When Ru(acac)2(CO)₂* → Ru(acac)(CO)₂* + acac* on Ru(0001) with 5.7 CO nm⁻² preadsorbed (1.59 nm² cell, acac: acetylacetonate) is calculated with rev-vdW-DF2 (remark: this method missed its lab check on clean surfaces' barriers; a lower path may have been missed; any barrier to entering the layer is left out; DFT didn't follow the whole path), the energy of the activated complex relative to the reactant in the gas phase is -1.91 eV.